We ran PBE on the (110) surface of AuGaAl (space group F-43m) (10.8 Å film) and found that its calculated band gap is 0.00 eV.
We ran rSCAN on MoSeTe (space group P-3m1) and found that its calculated smallest direct gap is 1.307 eV.
When substitutional Pb on the Ge site (PbGe) in a sheet of GeS (1 in 16) is calculated with PBEsol (remark: doubtful), the electron affinity is 3.50 eV.
When the (100) surface of FeB-type TiSi (space group Pnma) (9.7 Å film) is calculated with PBE, the density of states within about 0.2 eV of the Fermi level is 0.548 states/eV per atom.
When a 2D sheet of BP (space group P6₃/mmc) (1 layer) is calculated with rev-vdW-DF2, the lowest optical phonon at the zone centre (negative if imaginary) is 290.6 cm⁻¹.
When FeCoB (space group Fmmm) is calculated with PBE, the energy of formation is -0.28 eV/atom.
We ran PBEsol on Eu3Zn6As5P (space group P31m) and found that its largest spin moment on one atom is 6.714 μB and its energy of mixing from EuZn2P2 and EuZn2As2 in the P-3m1 structure is 2.006 meV/atom.
When a neutral Hg interstitial in HgTe (space group P3221) (under +2.25% of biaxial strain in the (0001) plane, 24-atom cell) is calculated with PBEsol, the largest shift of a host atom is 1.504 Å.
We ran PBE+D3(BJ) on a 2D sheet of Hf₂ZrSe₃Te₃ (space group Cm) (2 layers) and found that its work function is 4.93 eV.
When a neutral vacant Ga site (VGa) (next to 3 Ga, 4 Ge and 3 Si) in GaSiGe₂ (space group P1) (32-atom cell, from the pure elements) is calculated with PBE+D3(BJ) (remark: doubtful: it includes the strain energy of another functional's geometry), the defect formation energy is 0.81 eV.
We ran PBE on orthorhombic KCNS (remark: doubtful: it includes the strain energy of another functional's geometry) and found that its energy of formation is -0.45 eV/atom. Measurements on it find a formation enthalpy of -200.2 kJ/mol, or -0.5187 eV/atom (298 K).
When substitutional Mn on the Cu site (MnCu) in chalcopyrite CuInS₂ (space group I4̄2d) (1 in 8) is calculated with PBE, the substitution energy is 0.32 eV.
We ran r2SCAN on the (112̄0) surface of B₂NP (space group P3m1) (8.6 Å film) (remark: doubtful: it includes the strain energy of another functional's geometry) and found that its surface energy is -0.12 J/m2.
When ScInAlGaN₄ (space group P2/m) is calculated with SevenNet-0 (machine-learned potential), the energy of mixing from ScInAl2N4 and ScInGa2N4 in the P2/m structure is 6.453 meV/atom.
When the (112̄0) surface of RbGdS₂ (space group R3̄m) (8.1 Å film) is calculated with PBEsol, the electron affinity is 2.70 eV.
When zincblende HfC is calculated with PET-MAD-S 1.6 (machine-learned potential), the shear modulus (Hill average) is 52.09 GPa, the Young's modulus (Hill average) is 139.8 GPa, the elastic constant C11 is 190.4 GPa, the elastic constant C12 is 126.4 GPa and the elastic constant C44 is 72.25 GPa. Experiment gives HfC (Fm-3m) a shear modulus of 193 GPa (polycrystal, 298 K, C/Hf 0.967, adjusted to zero porosity). Experiment gives HfC (rock salt, Fm-3m) a Young's modulus of 424 GPa.
When Zn substituting for Ni (10-fold site) in PtNi3Ge2Si2 (space group Amm2) (1 in 12) is calculated with PBE, the lattice constant a is 3.455 Å, the lattice constant b is 6.429 Å, the lattice constant c is 9.795 Å, the mean distance from the doped site to its 10 nearest neighbours is 2.695 Å and the change in volume per atom is 1.717 %.
When a sheet of ZnPS3 (space group C2/m) (2 layers) is calculated with BLYP+D3, the electron affinity is 3.46 eV.
When Si₂CGe (space group P3m1) is calculated with revTPSS, the density of states within about 0.4 eV of the Fermi level is 0.219 states/eV per atom.
We ran PBE+D3(BJ) on a 2D sheet of As₂S₃ (space group P1̄) (1 layer) and found that its mean electron mass is 1.50 m_e.
When AlIn₂GaTeSe₃ (space group Cm) is calculated with PBE+D3(BJ), the density is 5.085 g/cm³, the mean distance to the nearest neighbour is 2.590 Å, the lattice constant a is 16.71 Å, the lattice constant b is 3.968 Å, the lattice constant c is 6.863 Å and the β of the conventional cell is 97.53 °.
When WMoSeS₃ (space group P3m1) is calculated with MACE-MPA-0+D3(BJ) (machine-learned potential), the bulk modulus is 66 GPa.
We ran LDA on a neutral interstitial Cu atom (Cuᵢ) in MgCdSn₂O₆ (space group R3) (40-atom cell, from the pure elements) (remark: doubtful: it includes the strain energy of another functional's geometry) and found that its defect formation energy is 2.91 eV.
We ran PBEsol on a neutral vacant Sr site (VSr) in Sr₂NCl (space group R3̄m) (under +1% of biaxial strain in the (0001) plane, 28-atom cell) and found that its net spin moment of the cell is 1.999 μB and its largest spin moment on one atom is 0.356 μB.
When the (001) surface of RuCu2 (space group I4/mmm) (17.5 Å film) is calculated with PBEsol (remark: doubtful: it includes the strain energy of another functional's geometry), the surface energy is 1.91 J/m2.
We ran r2SCAN on substitutional B on the Si site (BSi) in Si₂GeO₆ (space group C2) (1 in 8) and found that its net spin moment of the cell is 1 μB and its largest spin moment on one atom is 0.209 μB.
When the (010) surface of orthorhombic WP₂ (16.8 Å film) is calculated with RPBE, the work function is 4.89 eV.
We ran PBE on the (101̄1) surface of PtCu (space group R3̄m) (4.6 Å film) and found that its density of states within about 0.2 eV of the Fermi level is 0.763 states/eV per atom.
When Cd₂Mg₂S₃Te (space group Pm) is calculated with PBEsol, the volume is 25.9 Å³/atom.
When YIn₂AlO₆ (space group R3) is calculated with r2SCAN, the calculated widest gap near the Fermi level is 3.226 eV and the calculated gap between filled and empty levels is 3.226 eV.
When the (100) surface of TiNbO₄ (space group I4̄m2) (3.9 Å film) is calculated with PBEsol, the surface energy is 0.60 J/m2.
When a (100)-oriented film of ZnO (about 11 Å thick) is calculated with HSEsol, the calculated smallest direct gap is 2.583 eV.